Relaxed structures from a DFT study of interstitial H in amorphous In-Ge oxide (In:Ge = 5:1)

They can include metastable forms and reference structures, such as a clean host or a free molecule. Learned potentials proposed many of the starting structures, and made any amorphous part.

A periodic cell (Ge10HIn50O95, charge -1), relaxed in r2SCAN:
156
Lattice="12.6658 0 0 0 12.6658 0 0 0 12.6658" pbc="T T T"
O 0.169 0.771 0.126
Ge 8.271 5.011 0.072
O 9.136 6.524 0.11
Ge 8.767 9.827 0.14
O 3.472 5.221 0.157
O 7.078 9.382 0.168
In 3.156 2.353 0.265
O 8.766 11.587 0.338
O 4.727 8.045 0.425
O 2.925 0.174 0.51
O 10.07 1.332 0.566
O 6.591 5.26 0.681
In 10.817 12.043 0.656
In 0.251 8.71 0.863
O 11.632 6.937 1
In 11.778 2.358 1.107
O 2.393 9.518 1.062
O 6.352 12.312 1.114
O 8.736 3.711 1.168
O 9.815 9.296 1.415
O 4.782 2.154 1.513
In 6.752 2.681 1.503
O 12.326 10.838 1.45
O 2.03 3.425 1.645
Ge 2.908 4.99 1.831
In 1.199 12.354 1.778
In 6.075 8.913 1.907
In 4.547 0.135 2.041
In 9.694 7.304 2.042
In 12.334 5.587 2.443
O 1.723 6.158 2.378
O 4.573 10.486 2.546
In 7.976 12.038 2.51
O 12.426 0.938 2.742
O 12.188 3.577 2.665
Ge 2.949 9.81 2.679
O 7.78 1.414 2.821
O 7.647 7.441 2.768
O 4.237 4.754 2.935
In 6.242 5.739 2.868
O 4.963 7.443 2.933
O 10.081 11.812 2.87
O 0.158 8.608 2.967
O 10.264 5.578 3.075
O 2.628 0.929 3.153
O 6.948 3.836 3.313
In 9.074 3.868 3.32
O 1.829 11.001 3.29
In 11.335 10.052 3.381
O 7.169 10.188 3.41
In 1.145 2.452 3.573
O 5.452 0.067 4.003
O 10.199 8.259 3.991
O 3.02 8.684 3.999
In 10.907 0.608 4.235
In 1.308 7.452 4.303
In 8.242 8.727 4.528
O 9.817 2.412 4.578
O 12.613 5.911 4.602
Ge 4.415 7.432 4.624
In 6.86 1.597 4.707
In 5.424 10.715 4.714
H 11.557 2.777 4.957
O 2.092 3.623 5.023
O 5.642 5.977 4.961
In 3.518 0.658 5.069
In 4.026 4.394 5.097
O 11.908 11.421 5.061
O 8.293 12.589 5.099
O 8.725 5.102 5.159
In 10.592 6.289 5.174
O 3.063 6.441 5.199
O 4.787 2.319 5.323
O 12.34 2.275 5.263
In 1.562 10.875 5.407
O 5.317 8.671 5.479
O 3.66 11.255 5.601
O 0.916 8.943 5.868
O 1.664 0.231 6.015
O 9.442 10.14 6.075
In 0.566 4.145 6.342
O 7.981 7.698 6.29
O 6.701 10.615 6.427
Ge 8.24 11.429 6.395
O 7.335 2.56 6.511
In 9.287 3.472 6.472
In 7.092 5.689 6.462
O 11.121 4.526 6.553
O 11.025 7.352 6.958
O 4.834 4.478 7.102
In 11.18 11.307 7.066
In 5.281 2.419 7.439
In 6.313 8.697 7.395
In 1.211 7.689 7.491
O 6.217 0.375 7.641
O 0.608 5.769 7.73
O 9.807 2.021 7.833
O 3.301 7.717 7.847
O 8.44 4.936 7.91
In 9.582 8.439 7.859
O 9.044 12.072 7.863
O 0.889 2.724 7.969
In 1.877 0.342 8.075
O 3.482 1.726 8.213
O 6.208 6.706 8.182
In 11.207 5.706 8.346
O 12.393 12.555 8.26
In 7.963 1.296 8.429
In 11.716 1.963 8.465
In 4.28 5.976 8.502
O 7.938 9.214 8.67
O 10.803 10.072 8.743
O 3.151 11.463 8.925
O 5.315 9.623 9.046
In 5.328 11.776 8.975
O 1.124 9.025 9.078
O 6.389 2.531 9.272
In 3.233 9.259 9.278
In 2.39 2.966 9.528
O 11.28 3.934 9.479
O 2.821 4.987 9.497
O 9.877 6.834 9.609
In 7.774 5.778 9.653
In 9.322 11.313 9.952
O 1.604 0.993 10.249
In 12.373 10.04 10.193
O 7.203 11.258 10.321
O 8.601 0.818 10.451
O 5.758 4.804 10.499
In 6.956 9.146 10.534
O 11.631 1.685 10.557
Ge 5.714 3.059 10.785
O 3.702 7.321 10.786
O 12.476 5.916 10.854
O 4.958 12.652 10.855
Ge 0.029 0.316 11.043
Ge 12.217 4.145 10.95
O 6.93 7.149 10.969
O 3.993 2.715 11.076
O 8.535 4.305 11.142
O 11.136 11.791 11.104
In 2.992 12.035 11.126
In 2.028 5.875 11.2
O 9.17 9.454 11.152
O 0.958 11.413 11.155
O 1.226 3.705 11.283
O 3.41 9.933 11.284
In 9.63 2.364 11.442
In 10.806 7.107 11.536
O 11.831 8.862 11.747
In 6.854 0.049 11.806
O 6.719 2.284 12.041
In 5.261 6.298 11.954
O 11.163 3.784 12.304
Ge 3.224 8.509 12.292
O 1.694 7.599 12.353

A periodic cell (Ge10HIn50O95, charge -1), relaxed in r2SCAN:
156
Lattice="12.6658 0 0 0 12.6658 0 0 0 12.6658" pbc="T T T"
O 0.088 0.867 0.122
Ge 8.252 4.988 0.064
O 9.157 6.482 0.106
In 3.103 2.38 0.226
O 3.459 5.143 0.171
O 7.116 9.418 0.214
Ge 8.809 9.867 0.211
O 4.74 8.052 0.422
O 2.886 0.205 0.546
O 10.086 1.464 0.516
O 8.792 11.611 0.49
O 6.576 5.294 0.687
In 10.828 12.199 0.651
In 0.243 8.692 0.817
O 11.645 6.885 1.005
O 2.396 9.534 1.01
In 11.703 2.614 1.173
O 8.65 3.715 1.202
O 6.411 12.5 1.214
O 12.276 10.911 1.439
O 4.701 2.198 1.525
In 6.698 2.646 1.516
O 9.855 9.269 1.46
O 1.995 3.405 1.71
In 1.133 12.404 1.749
Ge 2.886 4.992 1.845
In 6.095 8.92 1.916
In 9.735 7.244 2.041
In 4.519 0.172 2.074
In 12.256 5.233 2.28
O 1.626 6.094 2.321
O 4.596 10.489 2.513
Ge 2.961 9.825 2.622
In 8.04 12.119 2.647
O 12.484 1.108 2.778
O 7.663 7.433 2.762
O 7.804 1.515 2.92
In 6.224 5.765 2.869
O 4.972 7.47 2.939
O 0.188 8.676 2.901
O 4.198 4.799 2.961
O 10.217 5.454 3.044
O 10.147 11.919 3.001
O 2.707 0.9 3.226
O 1.884 11.054 3.214
O 6.815 3.844 3.325
In 11.329 10.059 3.322
In 8.923 3.805 3.366
O 7.198 10.196 3.413
In 1.358 2.448 3.578
O 2.971 8.664 3.912
O 5.43 0.052 4.024
O 10.216 8.217 3.977
In 1.237 7.369 4.172
In 11.054 0.656 4.419
O 12.561 5.795 4.423
In 8.272 8.721 4.499
O 9.912 2.505 4.596
Ge 4.366 7.459 4.616
H 11.519 2.965 4.732
In 5.454 10.705 4.724
In 6.794 1.578 4.77
O 12.429 2.646 4.96
O 5.618 6.009 4.973
O 12.1 11.163 5.002
O 2.191 3.603 5.101
In 4.071 4.428 5.14
In 10.588 6.184 5.119
O 8.142 12.546 5.092
In 3.523 0.595 5.164
O 8.674 5.057 5.177
O 3.019 6.455 5.176
In 1.576 10.762 5.321
O 4.778 2.289 5.373
O 5.258 8.683 5.493
O 3.658 11.184 5.591
O 0.998 8.804 5.813
O 1.644 0.129 6.033
O 9.471 10.199 6.095
O 7.943 7.742 6.261
In 0.566 4.079 6.362
O 6.708 10.586 6.445
Ge 8.234 11.445 6.437
O 10.943 0.619 6.489
O 11.097 4.493 6.527
In 7.09 5.709 6.471
O 7.353 2.518 6.55
In 9.289 3.421 6.57
O 10.94 7.307 6.882
In 11.318 11.323 7.003
O 4.908 4.49 7.132
In 1.377 7.617 7.439
In 6.296 8.692 7.412
In 5.241 2.418 7.48
O 0.592 5.769 7.614
O 6.107 0.383 7.686
In 9.586 8.501 7.768
O 0.821 2.522 7.889
O 8.491 5.027 7.893
O 3.422 7.664 7.892
O 8.819 12.08 7.981
In 1.884 0.274 8.1
O 3.426 1.73 8.19
O 6.249 6.709 8.213
In 11.601 1.705 8.25
In 11.178 5.715 8.285
O 9.618 2.348 8.38
In 7.873 1.28 8.496
O 12.588 12.212 8.536
In 4.365 5.914 8.644
O 7.953 9.154 8.704
O 10.777 10.1 8.688
O 1.157 9.003 9.008
O 3.186 11.448 8.97
O 5.338 9.607 9.083
In 5.348 11.751 9.064
O 6.331 2.546 9.303
O 11.523 3.945 9.301
In 3.252 9.25 9.268
O 2.739 4.961 9.431
In 2.288 2.932 9.495
O 9.924 6.827 9.637
In 7.862 5.843 9.655
In 9.313 11.293 9.961
In 12.416 10.121 10.091
O 1.65 0.985 10.325
O 11.646 1.627 10.387
O 7.185 11.227 10.402
O 8.519 0.768 10.549
O 5.641 4.834 10.47
In 6.994 9.131 10.577
Ge 5.647 3.09 10.799
Ge 12.249 4.162 10.85
O 3.719 7.263 10.793
O 12.536 5.926 10.862
O 4.95 12.626 10.944
Ge 0.031 0.327 11.034
O 3.93 2.713 11.044
O 6.946 7.138 10.997
O 8.437 4.302 11.119
O 11.106 11.801 11.121
In 9.704 2.341 11.235
In 2.045 5.841 11.2
O 9.191 9.49 11.218
In 2.975 12.016 11.168
O 1.226 3.68 11.309
O 3.409 9.902 11.268
O 0.942 11.416 11.259
In 10.86 7.096 11.545
O 11.909 8.861 11.659
In 6.859 0.07 11.866
In 5.272 6.298 11.98
O 6.619 2.322 12.062
O 11.062 3.793 12.076
Ge 3.226 8.494 12.293
O 1.728 7.551 12.381

A periodic cell (Ge10HIn50O95, charge -1), relaxed in HSE06:
156
Lattice="12.6658 0 0 0 12.6658 0 0 0 12.6658" pbc="T T T"
O 0.098 0.851 0.115
Ge 8.244 4.989 0.062
O 9.173 6.462 0.11
O 3.465 5.161 0.183
O 7.14 9.412 0.209
Ge 8.824 9.876 0.207
In 3.15 2.331 0.26
O 4.738 8.058 0.423
O 10.124 1.468 0.546
O 8.83 11.607 0.53
O 2.892 0.179 0.56
In 10.853 12.204 0.648
O 6.582 5.329 0.675
In 0.25 8.662 0.829
O 11.653 6.867 1.017
O 2.393 9.513 1.011
In 11.751 2.616 1.162
O 8.634 3.712 1.196
O 6.418 12.454 1.188
O 9.866 9.25 1.435
In 6.707 2.641 1.529
O 12.276 10.932 1.465
O 4.73 2.148 1.555
O 2.037 3.377 1.708
Ge 2.893 4.977 1.843
In 1.137 12.41 1.777
In 6.091 8.929 1.89
In 9.745 7.246 2.031
In 4.544 0.127 2.074
In 12.256 5.229 2.291
O 1.626 6.056 2.332
O 4.594 10.478 2.498
Ge 2.963 9.816 2.613
In 8.049 12.11 2.632
O 7.674 7.428 2.74
O 12.488 1.115 2.787
O 7.753 1.482 2.935
In 6.221 5.768 2.857
O 0.192 8.675 2.9
O 4.201 4.803 2.963
O 10.217 5.469 3.041
O 5.018 7.48 2.952
O 10.142 11.91 3.05
O 2.695 0.895 3.226
O 1.896 11.042 3.215
O 6.839 3.867 3.295
In 11.349 10.065 3.339
In 8.927 3.839 3.357
O 7.193 10.193 3.403
In 1.363 2.453 3.584
O 2.986 8.633 3.873
O 5.423 0.022 4.023
O 10.206 8.242 3.967
In 1.254 7.365 4.167
In 11.021 0.686 4.4
O 12.548 5.831 4.402
In 8.252 8.697 4.439
O 9.902 2.528 4.568
Ge 4.381 7.451 4.611
H 11.521 2.985 4.721
In 5.468 10.687 4.732
In 6.778 1.543 4.793
O 12.428 2.679 4.947
O 5.627 5.996 4.976
O 12.133 11.113 5.032
In 3.523 0.56 5.141
O 2.173 3.626 5.093
In 4.058 4.426 5.14
In 10.599 6.194 5.115
O 8.124 12.544 5.119
O 8.686 5.079 5.172
O 3.039 6.453 5.16
In 1.591 10.739 5.32
O 4.763 2.252 5.381
O 5.246 8.676 5.505
O 3.664 11.158 5.555
O 1.052 8.777 5.813
O 1.683 0.091 6.059
O 9.494 10.243 6.135
O 7.937 7.786 6.222
In 0.558 4.08 6.377
In 7.128 5.765 6.448
O 10.954 0.626 6.452
O 7.338 2.524 6.542
In 9.275 3.434 6.548
O 11.086 4.506 6.515
O 6.717 10.582 6.451
Ge 8.231 11.457 6.462
O 10.89 7.306 6.886
In 11.347 11.359 7
O 4.816 4.454 7.132
In 6.29 8.693 7.417
In 5.214 2.41 7.483
In 1.366 7.623 7.463
O 0.557 5.791 7.596
O 6.099 0.393 7.714
In 9.592 8.595 7.689
O 0.81 2.551 7.897
O 8.477 5.044 7.884
O 3.394 7.656 7.935
O 8.788 12.101 8.007
In 1.887 0.28 8.113
O 3.412 1.731 8.224
In 11.601 1.715 8.243
O 6.224 6.698 8.167
O 9.619 2.335 8.309
In 11.146 5.716 8.273
In 7.862 1.314 8.498
O 12.572 12.296 8.521
In 4.352 5.896 8.615
O 7.955 9.093 8.692
O 10.791 10.142 8.688
O 1.146 9.028 9.004
O 3.184 11.445 8.972
O 5.339 9.619 9.08
In 5.337 11.754 9.071
O 6.3 2.546 9.31
O 11.509 3.959 9.295
In 3.248 9.258 9.273
In 2.287 2.934 9.511
O 2.749 4.959 9.454
In 7.896 5.862 9.654
O 9.945 6.77 9.689
In 9.32 11.351 9.976
In 12.39 10.083 10.12
O 1.645 0.98 10.332
O 11.629 1.626 10.385
O 7.187 11.247 10.401
O 5.628 4.839 10.481
O 8.51 0.805 10.562
In 7.028 9.15 10.563
Ge 5.635 3.105 10.806
Ge 12.247 4.158 10.833
O 3.71 7.266 10.824
O 12.559 5.91 10.886
O 4.923 12.602 10.949
Ge 0.025 0.332 11.018
O 6.941 7.156 10.956
O 3.927 2.718 11.079
O 8.422 4.301 11.124
O 11.101 11.816 11.129
In 2.059 5.821 11.223
O 9.188 9.553 11.204
O 0.919 11.415 11.212
In 2.952 11.999 11.168
In 9.715 2.332 11.286
O 1.212 3.668 11.285
O 3.374 9.89 11.268
In 10.889 7.046 11.567
O 11.898 8.835 11.684
In 6.822 0.086 11.85
In 5.285 6.32 11.963
O 6.586 2.325 12.076
O 11.073 3.784 12.069
Ge 3.221 8.479 12.29
O 1.726 7.537 12.391

A periodic cell (Ge10In50O95), relaxed in r2SCAN:
155
Lattice="12.6658 0 0 0 12.6658 0 0 0 12.6658" pbc="T T T"
O 10.152 1.529 0.065
Ge 8.262 4.961 0.089
O 9.153 6.462 0.132
In 3.098 2.446 0.229
O 3.438 5.103 0.192
O 7.1 9.416 0.238
Ge 8.777 9.881 0.253
In 10.848 12.158 0.34
O 4.762 8.041 0.448
O 8.829 11.637 0.436
O 2.898 0.239 0.497
O 11.839 4.299 0.466
O 6.57 5.23 0.723
In 0.281 8.821 0.757
In 11.819 2.309 0.921
O 11.548 7.153 0.941
O 2.433 9.604 0.994
O 8.687 3.714 1.242
O 6.415 12.391 1.172
O 12.257 10.949 1.358
O 4.679 2.231 1.535
In 6.678 2.721 1.492
O 9.751 9.348 1.594
O 1.865 3.431 1.726
In 1.175 12.392 1.7
Ge 2.844 4.974 1.865
In 4.563 0.185 2.031
In 6.092 8.93 1.958
In 9.658 7.276 2.066
In 12.274 5.661 2.217
O 1.637 6.15 2.318
O 12.487 1.214 2.536
O 4.611 10.5 2.531
Ge 2.977 9.852 2.626
In 8.072 12.123 2.658
O 7.742 1.497 2.811
O 7.632 7.416 2.802
In 6.176 5.763 2.896
O 0.176 8.673 2.867
O 4.152 4.786 2.978
O 10.326 5.428 2.969
O 4.936 7.478 2.957
O 10.195 12.05 3.037
O 2.684 0.887 3.172
O 1.861 11.058 3.193
In 11.323 10.123 3.263
O 6.818 3.853 3.362
In 8.932 3.896 3.384
O 7.213 10.188 3.429
In 1.358 2.41 3.641
O 2.966 8.72 3.944
O 5.418 0.091 4.002
O 10.22 8.148 4.005
In 1.235 7.452 4.241
In 10.987 0.976 4.369
O 12.564 5.845 4.446
In 8.299 8.736 4.544
Ge 4.364 7.487 4.647
In 6.844 1.66 4.717
O 9.486 2.436 4.694
O 12.314 2.638 4.748
In 5.488 10.747 4.733
O 5.603 6.022 4.989
O 12.205 11.005 4.967
O 8.046 12.529 5.027
In 3.552 0.611 5.114
O 2.155 3.644 5.12
In 4.036 4.447 5.174
O 8.711 5.151 5.174
In 10.606 6.213 5.181
O 3.008 6.483 5.181
O 4.782 2.329 5.345
In 1.63 10.732 5.324
O 5.283 8.7 5.508
O 3.681 11.2 5.59
O 1.042 8.771 5.914
O 1.671 0.151 5.994
O 9.45 10.192 5.988
In 0.411 4.013 6.232
O 7.969 7.739 6.317
O 10.879 0.471 6.383
Ge 8.245 11.45 6.369
In 7.061 5.717 6.487
O 6.72 10.588 6.467
O 7.313 2.489 6.602
In 9.224 3.434 6.601
O 11.035 4.448 6.699
In 11.336 11.162 6.844
O 10.999 7.216 6.986
O 4.949 4.513 7.135
In 6.34 8.707 7.427
In 5.191 2.413 7.469
In 1.371 7.481 7.484
O 6.024 0.368 7.68
O 0.557 5.632 7.702
In 9.582 8.353 7.836
O 0.599 2.671 7.912
O 8.41 4.966 7.918
O 3.43 7.606 7.898
O 8.794 12.079 7.921
In 1.989 0.199 8.05
In 11.601 1.464 8.064
O 3.301 1.85 8.082
O 6.276 6.734 8.257
In 7.813 1.254 8.437
O 9.656 2.314 8.428
O 12.653 12.102 8.397
In 11.219 5.593 8.469
O 10.784 10.021 8.578
In 4.394 5.893 8.665
O 8.027 9.224 8.768
O 3.244 11.402 8.943
O 1.203 8.889 9.028
O 5.369 9.555 9.104
In 5.404 11.69 9.07
O 6.294 2.558 9.284
In 3.275 9.207 9.26
In 2.128 2.982 9.433
O 2.733 4.976 9.443
O 9.878 6.823 9.614
In 7.785 5.762 9.687
In 9.259 11.135 9.823
In 12.453 10.098 9.934
O 1.689 0.967 10.19
O 11.701 1.534 10.179
O 11.006 4.083 10.242
O 8.454 0.744 10.446
O 5.618 4.823 10.48
O 7.216 11.147 10.471
In 6.963 9.069 10.62
In 9.744 2.376 10.744
Ge 0.085 0.261 10.807
Ge 5.581 3.059 10.779
O 3.768 7.276 10.809
O 12.548 6.124 10.912
O 11.093 11.722 10.909
O 4.992 12.636 10.901
O 3.858 2.708 11.006
O 8.415 4.276 11.149
O 6.959 7.091 11.056
O 0.99 11.38 11.094
In 3.023 12.028 11.141
In 2.096 5.918 11.172
O 1.196 3.73 11.342
O 9.243 9.334 11.317
O 3.468 9.912 11.255
Ge 12.261 4.461 11.377
In 10.693 7.381 11.506
O 11.972 8.971 11.592
In 6.899 0.096 11.849
In 5.272 6.264 12.027
O 6.548 2.322 12.06
Ge 3.271 8.528 12.307
O 1.777 7.58 12.42
O 0.14 0.723 12.59
